First-principles data

Task: estimate the transition-state theory with Eckart tunneling on PW6B95-D3(BJ)//ωB97X-D3(BJ) result for the protonolysis reaction MoO$_2$(CH$_3$O)Br(g) + CH$_3$OH(g) → MoO$_2$(CH$_3$O)$_2$(g) + HBr(g) (remark: the same calculation in ωB97M-V missed its lab check on rates).
Answer: log10 of the rate constant in cm³ molecule⁻¹ s⁻¹ (100 °C, high-pressure limit) -19.4, log10 of the rate constant in cm³ molecule⁻¹ s⁻¹ (200 °C, high-pressure limit) -18.4, log10 of the rate constant in cm³ molecule⁻¹ s⁻¹ (300 °C, high-pressure limit) -17.8 and log10 of the rate constant in cm³ molecule⁻¹ s⁻¹ (400 °C, high-pressure limit) -17.3

Task: estimate the transition-state theory with Eckart tunneling on ωB97M-V//ωB97X-D3(BJ) result for the gas-phase ligand exchange CrO2Cl2 + SiH2Cl2 → CrH(O)2Cl + SiHCl3 (remark: not checked against measurements).
Answer: log10 of the rate constant in cm³ molecule⁻¹ s⁻¹ (100 °C, high-pressure limit) -29.7, log10 of the rate constant in cm³ molecule⁻¹ s⁻¹ (200 °C, high-pressure limit) -26.6, log10 of the rate constant in cm³ molecule⁻¹ s⁻¹ (300 °C, high-pressure limit) -24.5 and log10 of the rate constant in cm³ molecule⁻¹ s⁻¹ (400 °C, high-pressure limit) -23.1

Q: What does transition-state theory with Eckart tunneling on PW6B95-D3(BJ)//ωB97X-D3(BJ) give for the gas-phase abstraction MoH2Cp2 + F → MoHCp2 + HF (remark: not checked against measurements; in ωB97M-V at 300 °C it's limited by collisions, so only an upper bound; overstated, as the saddle lies below the reactants)?
A: The log10 of the rate constant in cm³ molecule⁻¹ s⁻¹ (100 °C, high-pressure limit) is -9.3, the log10 of the rate constant in cm³ molecule⁻¹ s⁻¹ (200 °C, high-pressure limit) is -9.2, the log10 of the rate constant in cm³ molecule⁻¹ s⁻¹ (300 °C, high-pressure limit) is -9.2 and the log10 of the rate constant in cm³ molecule⁻¹ s⁻¹ (400 °C, high-pressure limit) is -9.1.

Q: What does transition-state theory with Eckart tunneling on ωB97M-V//ωB97X-D3(BJ) give for the gas-phase oxidative addition Cu(acac) + SiH2Cl2 → CuH(SiHCl2)(acac) (acac: acetylacetonate) (remark: this method missed its lab check on rates; a lower saddle may exist; needs a change of spin, so may be far slower; may be far slower at low pressure; a path in another spin may be far faster)?
A: The log10 of the rate constant in cm³ molecule⁻¹ s⁻¹ (100 °C, triplet path, high-pressure limit) is -46.5, the log10 of the rate constant in cm³ molecule⁻¹ s⁻¹ (200 °C, triplet path, high-pressure limit) is -39.8, the log10 of the rate constant in cm³ molecule⁻¹ s⁻¹ (300 °C, triplet path, high-pressure limit) is -35.4 and the log10 of the rate constant in cm³ molecule⁻¹ s⁻¹ (400 °C, triplet path, high-pressure limit) is -32.3.

Task: estimate the transition-state theory with Eckart tunneling on ωB97M-V//ωB97X-D3(BJ) result for the homogeneous gas reaction SiH(CH$_3$)$_3$ + CH$_3$ → Si(CH$_3$)$_3$ + CH$_4$ (abstraction route).
Answer: log10 of the rate constant in cm³ molecule⁻¹ s⁻¹ (100 °C, high-pressure limit) -17.6, log10 of the rate constant in cm³ molecule⁻¹ s⁻¹ (200 °C, high-pressure limit) -16.6, log10 of the rate constant in cm³ molecule⁻¹ s⁻¹ (300 °C, high-pressure limit) -15.9 and log10 of the rate constant in cm³ molecule⁻¹ s⁻¹ (400 °C, high-pressure limit) -15.3

Q: What does transition-state theory with Eckart tunneling on PW6B95-D3(BJ)//ωB97X-D3(BJ) give for the gas-phase protolysis InF3 + PH3 → In(PH2)F2 + HF (remark: the same calculation in ωB97M-V missed its lab check on rates)?
A: The log10 of the rate constant in cm³ molecule⁻¹ s⁻¹ (100 °C, high-pressure limit) is -14.5, the log10 of the rate constant in cm³ molecule⁻¹ s⁻¹ (200 °C, high-pressure limit) is -14.2, the log10 of the rate constant in cm³ molecule⁻¹ s⁻¹ (300 °C, high-pressure limit) is -14.0 and the log10 of the rate constant in cm³ molecule⁻¹ s⁻¹ (400 °C, high-pressure limit) is -13.8.

Q: What does transition-state theory with Eckart tunneling on r²SCAN-D4//ωB97X-D3(BJ) give for the gas-phase ligand exchange MoBr4 + SiCl4 → MoBr3Cl + SiBrCl3 (remark: not checked against measurements; a lower saddle may exist)?
A: The log10 of the rate constant in cm³ molecule⁻¹ s⁻¹ (100 °C, high-pressure limit) is -30.9, the log10 of the rate constant in cm³ molecule⁻¹ s⁻¹ (200 °C, high-pressure limit) is -27.5, the log10 of the rate constant in cm³ molecule⁻¹ s⁻¹ (300 °C, high-pressure limit) is -25.2 and the log10 of the rate constant in cm³ molecule⁻¹ s⁻¹ (400 °C, high-pressure limit) is -23.5.

Task: estimate the transition-state theory with Eckart tunneling on PW6B95-D3(BJ)//ωB97X-D3(BJ) result for the silylation reaction SiHCl$_3$ + Rh(acac)(cod) → Hacac + Rh(SiCl$_3$)(cod) in the gas phase (Hacac: acetylacetone (enol), acac: acetylacetonate, cod: 1,5-cyclooctadiene) (remark: not checked against measurements).
Answer: log10 of the rate constant in cm³ molecule⁻¹ s⁻¹ (100 °C, high-pressure limit) -24.4, log10 of the rate constant in cm³ molecule⁻¹ s⁻¹ (200 °C, high-pressure limit) -22.4, log10 of the rate constant in cm³ molecule⁻¹ s⁻¹ (300 °C, high-pressure limit) -21.0 and log10 of the rate constant in cm³ molecule⁻¹ s⁻¹ (400 °C, high-pressure limit) -20.1

Q: What does transition-state theory with Eckart tunneling on PW6B95-D3(BJ)//ωB97X-D3(BJ) give for the gas-phase silylation Co(acac)2 + Si2H6 → Co(SiH3)(acac) + SiH3OC(CH3)(CHC(CH3)(O)) (acac: acetylacetonate) (remark: not checked against measurements)?
A: The log10 of the rate constant in cm³ molecule⁻¹ s⁻¹ (100 °C, high-pressure limit) is -30.2, the log10 of the rate constant in cm³ molecule⁻¹ s⁻¹ (200 °C, high-pressure limit) is -27.0, the log10 of the rate constant in cm³ molecule⁻¹ s⁻¹ (300 °C, high-pressure limit) is -24.8 and the log10 of the rate constant in cm³ molecule⁻¹ s⁻¹ (400 °C, high-pressure limit) is -23.3.

Q: What does transition-state theory with Eckart tunneling on PBE0-D3(BJ)//ωB97X-D3(BJ) give for the gas-phase CpH-elimination reaction Rh(cod)Cp + PH$_3$ → Rh(PH$_2$)(cod) + CpH (cod: 1,5-cyclooctadiene) (remark: the same calculation in ωB97M-V missed its lab check on rates)?
A: The log10 of the rate constant in cm³ molecule⁻¹ s⁻¹ (100 °C, high-pressure limit) is -27.7, the log10 of the rate constant in cm³ molecule⁻¹ s⁻¹ (200 °C, high-pressure limit) is -24.6, the log10 of the rate constant in cm³ molecule⁻¹ s⁻¹ (300 °C, high-pressure limit) is -22.7 and the log10 of the rate constant in cm³ molecule⁻¹ s⁻¹ (400 °C, high-pressure limit) is -21.3.

Task: estimate the transition-state theory with Eckart tunneling on ωB97M-V//ωB97X-D3(BJ) result for the homogeneous gas-phase protolytic reaction between W(OH)2Cl3 and H2O producing W(OH)3Cl2 and HCl (remark: this method missed its lab check on rates; strong spin-orbit coupling is left out).
Answer: log10 of the rate constant in cm³ molecule⁻¹ s⁻¹ (100 °C, high-pressure limit) -15.2, log10 of the rate constant in cm³ molecule⁻¹ s⁻¹ (200 °C, high-pressure limit) -14.9, log10 of the rate constant in cm³ molecule⁻¹ s⁻¹ (300 °C, high-pressure limit) -14.7 and log10 of the rate constant in cm³ molecule⁻¹ s⁻¹ (400 °C, high-pressure limit) -14.5

Q: What does transition-state theory with Eckart tunneling on ωB97M-V//ωB97X-D3(BJ) give for the gas-phase ligand exchange PtH(MeCp)(CH3)2 + AlH3 → PtH2(MeCp)(CH3) + AlH2(CH3) (remark: not checked against measurements)?
A: The log10 of the rate constant in cm³ molecule⁻¹ s⁻¹ (100 °C, high-pressure limit) is -18.8, the log10 of the rate constant in cm³ molecule⁻¹ s⁻¹ (200 °C, high-pressure limit) is -17.8, the log10 of the rate constant in cm³ molecule⁻¹ s⁻¹ (300 °C, high-pressure limit) is -17.2 and the log10 of the rate constant in cm³ molecule⁻¹ s⁻¹ (400 °C, high-pressure limit) is -16.7.

Q: What does transition-state theory with Eckart tunneling on ωB97M-V//ωB97X-D3(BJ) give for the protonolysis reaction WCl$_5$(g) + H$_2$O$_2$(g) → W(OOH)Cl$_4$(g) + HCl(g) (remark: this method missed its lab check on rates; strong spin-orbit coupling is left out)?
A: The log10 of the rate constant in cm³ molecule⁻¹ s⁻¹ (100 °C, high-pressure limit) is -16.1, the log10 of the rate constant in cm³ molecule⁻¹ s⁻¹ (200 °C, high-pressure limit) is -15.6, the log10 of the rate constant in cm³ molecule⁻¹ s⁻¹ (300 °C, high-pressure limit) is -15.3 and the log10 of the rate constant in cm³ molecule⁻¹ s⁻¹ (400 °C, high-pressure limit) is -15.1.

Task: estimate the transition-state theory with Eckart tunneling on ωB97M-V//ωB97X-D3(BJ) result for the gas-phase ligand exchange ReCl5 + SiH2Cl2 → ReHCl4 + SiHCl3 (remark: not checked against measurements; strong spin-orbit coupling is left out).
Answer: log10 of the rate constant in cm³ molecule⁻¹ s⁻¹ (100 °C, high-pressure limit) -22.6, log10 of the rate constant in cm³ molecule⁻¹ s⁻¹ (200 °C, high-pressure limit) -21.0, log10 of the rate constant in cm³ molecule⁻¹ s⁻¹ (300 °C, high-pressure limit) -19.9 and log10 of the rate constant in cm³ molecule⁻¹ s⁻¹ (400 °C, high-pressure limit) -19.2

Task: estimate the transition-state theory with Eckart tunneling on r²SCAN-D4//ωB97X-D3(BJ) result for the ligand redistribution NbBr$_5$(g) + SiH$_2$I$_2$(g) → NbBr$_4$I(g) + SiH$_2$BrI(g) (remark: not checked against measurements).
Answer: log10 of the rate constant in cm³ molecule⁻¹ s⁻¹ (100 °C, high-pressure limit) -26.3, log10 of the rate constant in cm³ molecule⁻¹ s⁻¹ (200 °C, high-pressure limit) -24.1, log10 of the rate constant in cm³ molecule⁻¹ s⁻¹ (300 °C, high-pressure limit) -22.6 and log10 of the rate constant in cm³ molecule⁻¹ s⁻¹ (400 °C, high-pressure limit) -21.6

Task: estimate the transition-state theory with Eckart tunneling on PBE0-D3(BJ)//ωB97X-D3(BJ) result for the B(CH$_2$)(CH$_3$)$_2$ + HCl abstraction channel of the gas-phase Cl + B(CH$_3$)$_3$ reaction (remark: a lower saddle may exist; overstated, as the saddle lies below the reactants).
Answer: log10 of the rate constant in cm³ molecule⁻¹ s⁻¹ (100 °C, high-pressure limit) -9.3, log10 of the rate constant in cm³ molecule⁻¹ s⁻¹ (200 °C, high-pressure limit) -9.3, log10 of the rate constant in cm³ molecule⁻¹ s⁻¹ (300 °C, high-pressure limit) -9.3 and log10 of the rate constant in cm³ molecule⁻¹ s⁻¹ (400 °C, high-pressure limit) -9.3

Q: What does transition-state theory with Eckart tunneling on PW6B95-D3(BJ)//ωB97X-D3(BJ) give for the protonolysis reaction GeClI$_3$(g) + HI(g) → GeI$_4$(g) + HCl(g) (remark: the same calculation in ωB97M-V missed its lab check on rates)?
A: The log10 of the rate constant in cm³ molecule⁻¹ s⁻¹ (100 °C, high-pressure limit) is -31.9, the log10 of the rate constant in cm³ molecule⁻¹ s⁻¹ (200 °C, high-pressure limit) is -28.0, the log10 of the rate constant in cm³ molecule⁻¹ s⁻¹ (300 °C, high-pressure limit) is -25.4 and the log10 of the rate constant in cm³ molecule⁻¹ s⁻¹ (400 °C, high-pressure limit) is -23.6.

Task: estimate the transition-state theory with Eckart tunneling on PW6B95-D3(BJ)//ωB97X-D3(BJ) result for the ligand redistribution CrO$_2$Cl$_2$(g) + AlH(CH$_3$)$_2$(g) → CrH(O)$_2$Cl(g) + Al(CH$_3$)$_2$Cl(g) (remark: not checked against measurements; one step's saddle wasn't found in DFT; overstated, as the saddle lies below the reactants).
Answer: log10 of the rate constant in cm³ molecule⁻¹ s⁻¹ (100 °C, high-pressure limit) -12.3, log10 of the rate constant in cm³ molecule⁻¹ s⁻¹ (200 °C, high-pressure limit) -12.8, log10 of the rate constant in cm³ molecule⁻¹ s⁻¹ (300 °C, high-pressure limit) -13.1 and log10 of the rate constant in cm³ molecule⁻¹ s⁻¹ (400 °C, high-pressure limit) -13.3

Task: estimate the transition-state theory with Eckart tunneling on r²SCAN-D4//ωB97X-D3(BJ) result for the gas-phase ligand exchange Nb(C2H5)F4 + Zn(C2H5)2 → Nb(C2H5)2F3 + Zn(C2H5)F (remark: not checked against measurements; overstated, as the saddle lies below the reactants).
Answer: log10 of the rate constant in cm³ molecule⁻¹ s⁻¹ (100 °C, high-pressure limit) -17.0, log10 of the rate constant in cm³ molecule⁻¹ s⁻¹ (200 °C, high-pressure limit) -15.5, log10 of the rate constant in cm³ molecule⁻¹ s⁻¹ (300 °C, high-pressure limit) -15.0 and log10 of the rate constant in cm³ molecule⁻¹ s⁻¹ (400 °C, high-pressure limit) -15.0

Q: What does transition-state theory with Eckart tunneling on ωB97M-V//ωB97X-D3(BJ) give for the protonolysis reaction Nb(CH$_3$)$_3$Cl$_2$(g) + HI(g) → Nb(CH$_3$)$_2$Cl$_2$I(g) + CH$_4$(g) (remark: this method missed its lab check on rates)?
A: The log10 of the rate constant in cm³ molecule⁻¹ s⁻¹ (100 °C, high-pressure limit) is -20.2, the log10 of the rate constant in cm³ molecule⁻¹ s⁻¹ (200 °C, high-pressure limit) is -18.8, the log10 of the rate constant in cm³ molecule⁻¹ s⁻¹ (300 °C, high-pressure limit) is -17.8 and the log10 of the rate constant in cm³ molecule⁻¹ s⁻¹ (400 °C, high-pressure limit) is -17.1.

Q: What does transition-state theory with Eckart tunneling on r²SCAN-D4//ωB97X-D3(BJ) give for the gas-phase addition WOCl4 + HF → W(OH)Cl4F (remark: not checked against measurements; may be far slower at low pressure)?
A: The log10 of the rate constant in cm³ molecule⁻¹ s⁻¹ (100 °C, high-pressure limit) is -20.7, the log10 of the rate constant in cm³ molecule⁻¹ s⁻¹ (200 °C, high-pressure limit) is -19.1, the log10 of the rate constant in cm³ molecule⁻¹ s⁻¹ (300 °C, high-pressure limit) is -18.1 and the log10 of the rate constant in cm³ molecule⁻¹ s⁻¹ (400 °C, high-pressure limit) is -17.3.

Task: estimate the transition-state theory with Eckart tunneling on r²SCAN-D4//ωB97X-D3(BJ) result for the gas-phase silylation Ir(hfac)(CO)2 + Si2H6 → Ir(SiH3)(CO)2 + SiH3OC(CF3)(CHC(CF3)(O)) (hfac: hexafluoroacetylacetonate) (remark: not checked against measurements).
Answer: log10 of the rate constant in cm³ molecule⁻¹ s⁻¹ (100 °C, high-pressure limit) -25.0, log10 of the rate constant in cm³ molecule⁻¹ s⁻¹ (200 °C, high-pressure limit) -22.9, log10 of the rate constant in cm³ molecule⁻¹ s⁻¹ (300 °C, high-pressure limit) -21.5 and log10 of the rate constant in cm³ molecule⁻¹ s⁻¹ (400 °C, high-pressure limit) -20.5

Task: estimate the transition-state theory with Eckart tunneling on PBE0-D3(BJ)//ωB97X-D3(BJ) result for the protonolysis reaction Ta(CH$_3$)$_3$Cl$_2$(g) + HI(g) → Ta(CH$_3$)$_3$ClI(g) + HCl(g) (remark: the same calculation in ωB97M-V missed its lab check on rates).
Answer: log10 of the rate constant in cm³ molecule⁻¹ s⁻¹ (100 °C, high-pressure limit) -21.4, log10 of the rate constant in cm³ molecule⁻¹ s⁻¹ (200 °C, high-pressure limit) -19.7, log10 of the rate constant in cm³ molecule⁻¹ s⁻¹ (300 °C, high-pressure limit) -18.5 and log10 of the rate constant in cm³ molecule⁻¹ s⁻¹ (400 °C, high-pressure limit) -17.7

Task: estimate the transition-state theory with Eckart tunneling on r²SCAN-D4//ωB97X-D3(BJ) result for the homogeneous gas reaction RhH(CO)$_4$ + CF$_3$ → Rh(CO)$_4$ + CHF$_3$ (abstraction route) (remark: not checked against measurements; overstated, as the saddle lies below the reactants).
Answer: log10 of the rate constant in cm³ molecule⁻¹ s⁻¹ (100 °C, high-pressure limit) -12.9, log10 of the rate constant in cm³ molecule⁻¹ s⁻¹ (200 °C, high-pressure limit) -13.2, log10 of the rate constant in cm³ molecule⁻¹ s⁻¹ (300 °C, high-pressure limit) -13.3 and log10 of the rate constant in cm³ molecule⁻¹ s⁻¹ (400 °C, high-pressure limit) -13.4

Task: estimate the transition-state theory with Eckart tunneling on PBE0-D3(BJ)//ωB97X-D3(BJ) result for the gas-phase oxidative addition TaHCp2 + CH4 → TaH2(CH3)Cp2 (remark: the same calculation in ωB97M-V missed its lab check on rates; needs a change of spin, so may be far slower; may be far slower at low pressure; strong spin-orbit coupling is left out).
Answer: log10 of the rate constant in cm³ molecule⁻¹ s⁻¹ (100 °C, singlet path, high-pressure limit) -17.8, log10 of the rate constant in cm³ molecule⁻¹ s⁻¹ (200 °C, singlet path, high-pressure limit) -17.0, log10 of the rate constant in cm³ molecule⁻¹ s⁻¹ (300 °C, singlet path, high-pressure limit) -16.5 and log10 of the rate constant in cm³ molecule⁻¹ s⁻¹ (400 °C, singlet path, high-pressure limit) -16.0

Task: estimate the transition-state theory with Eckart tunneling on CCSD(T)//ωB97X-D3(BJ) result for the ligand-exchange pathway from WO2Cl2 + AlH(CH3)2 to WH(O)2Cl + Al(CH3)2Cl in the gas phase (remark: not checked against measurements; in ωB97M-V at 300 °C it's limited by collisions, so only an upper bound; overstated, as the saddle lies below the reactants; its basis overbinds saddles with such heavy atoms, so the barrier is probably too low).
Answer: log10 of the rate constant in cm³ molecule⁻¹ s⁻¹ (100 °C, high-pressure limit) -9.5, log10 of the rate constant in cm³ molecule⁻¹ s⁻¹ (200 °C, high-pressure limit) -9.4, log10 of the rate constant in cm³ molecule⁻¹ s⁻¹ (300 °C, high-pressure limit) -9.5 and log10 of the rate constant in cm³ molecule⁻¹ s⁻¹ (400 °C, high-pressure limit) -9.8

Q: What does transition-state theory with Eckart tunneling on r²SCAN-D4//ωB97X-D3(BJ) give for the gas-phase abstraction SiH3N(CH3)2 + CF3 → SiH3N(CH2)(CH3) + CHF3?
A: The log10 of the rate constant in cm³ molecule⁻¹ s⁻¹ (100 °C, high-pressure limit) is -13.6, the log10 of the rate constant in cm³ molecule⁻¹ s⁻¹ (200 °C, high-pressure limit) is -13.7, the log10 of the rate constant in cm³ molecule⁻¹ s⁻¹ (300 °C, high-pressure limit) is -13.7 and the log10 of the rate constant in cm³ molecule⁻¹ s⁻¹ (400 °C, high-pressure limit) is -13.7.

Task: estimate the transition-state theory with Eckart tunneling on r²SCAN-D4//ωB97X-D3(BJ) result for the ligand redistribution TaCl$_5$(g) + GeH$_4$(g) → TaHCl$_4$(g) + GeH$_3$Cl(g) (remark: not checked against measurements).
Answer: log10 of the rate constant in cm³ molecule⁻¹ s⁻¹ (100 °C, high-pressure limit) -26.2, log10 of the rate constant in cm³ molecule⁻¹ s⁻¹ (200 °C, high-pressure limit) -23.4, log10 of the rate constant in cm³ molecule⁻¹ s⁻¹ (300 °C, high-pressure limit) -21.5 and log10 of the rate constant in cm³ molecule⁻¹ s⁻¹ (400 °C, high-pressure limit) -20.2

Q: What does transition-state theory with Eckart tunneling on r²SCAN-D4//ωB97X-D3(BJ) give for the silylation channel of the gas-phase MoBr$_4$ + Si$_2$Cl$_6$ reaction leading to Mo(SiCl$_3$)Br$_3$ + SiBrCl$_3$ (remark: not checked against measurements)?
A: The log10 of the rate constant in cm³ molecule⁻¹ s⁻¹ (100 °C, high-pressure limit) is -41.1, the log10 of the rate constant in cm³ molecule⁻¹ s⁻¹ (200 °C, high-pressure limit) is -35.7, the log10 of the rate constant in cm³ molecule⁻¹ s⁻¹ (300 °C, high-pressure limit) is -32.1 and the log10 of the rate constant in cm³ molecule⁻¹ s⁻¹ (400 °C, high-pressure limit) is -29.6.

Q: What does transition-state theory with Eckart tunneling on ωB97M-V//ωB97X-D3(BJ) give for the gas-phase insertion SiH(CH3)3 + GeH2 → CH3GeH2SiH(CH3)CH3 (remark: this method missed its lab check on rates; may be far slower at low pressure)?
A: The log10 of the rate constant in cm³ molecule⁻¹ s⁻¹ (100 °C, high-pressure limit) is -24.9, the log10 of the rate constant in cm³ molecule⁻¹ s⁻¹ (200 °C, high-pressure limit) is -22.6, the log10 of the rate constant in cm³ molecule⁻¹ s⁻¹ (300 °C, high-pressure limit) is -21.0 and the log10 of the rate constant in cm³ molecule⁻¹ s⁻¹ (400 °C, high-pressure limit) is -19.9.

Task: estimate the transition-state theory with Eckart tunneling on r²SCAN-D4//ωB97X-D3(BJ) result for the ligand redistribution SiHCl$_2$CH$_3$(g) + Al(CH$_3$)$_3$(g) → SiCl$_2$(CH$_3$)$_2$(g) + AlH(CH$_3$)$_2$(g) (remark: not checked against measurements).
Answer: log10 of the rate constant in cm³ molecule⁻¹ s⁻¹ (100 °C, high-pressure limit) -26.4, log10 of the rate constant in cm³ molecule⁻¹ s⁻¹ (200 °C, high-pressure limit) -24.2, log10 of the rate constant in cm³ molecule⁻¹ s⁻¹ (300 °C, high-pressure limit) -22.7 and log10 of the rate constant in cm³ molecule⁻¹ s⁻¹ (400 °C, high-pressure limit) -21.6

Task: estimate the transition-state theory with Eckart tunneling on PBE0-D3(BJ)//ωB97X-D3(BJ) result for the protonolysis reaction AlH(CH$_3$O)(CH$_3$)(g) + CH$_3$OH(g) → AlH(CH$_3$O)$_2$(g) + CH$_4$(g) (remark: the same calculation in ωB97M-V missed its lab check on rates; overstated, as the saddle lies below the reactants).
Answer: log10 of the rate constant in cm³ molecule⁻¹ s⁻¹ (100 °C, high-pressure limit) -12.0, log10 of the rate constant in cm³ molecule⁻¹ s⁻¹ (200 °C, high-pressure limit) -12.5, log10 of the rate constant in cm³ molecule⁻¹ s⁻¹ (300 °C, high-pressure limit) -12.8 and log10 of the rate constant in cm³ molecule⁻¹ s⁻¹ (400 °C, high-pressure limit) -13.0